Computed values

We ran hybrid DFT (HSE06) on near-interface O vacancy in HfO$_2$/Ge(001) (0.4 Å into the amorphous HfO2 from interface 1, the upper (001) face of Ge against HfO2, at a site bonded to 2 Ge + 1 Hf) (remark: one site in one model; one charge is only metastable; includes a wider rearrangement of the stack; this method missed its lab check; includes rebonding) and found that its vertical trap level E$_T$ − E$_V$(Ge) for charge -1 → 0 is 0.16 eV, its E(q = 0, geometry of q = -1) − E(q = 0, relaxed geometry) is 0.88 eV and its mass-weighted distortion ΔQ (0/-1) is 29.0 amu^½ Å.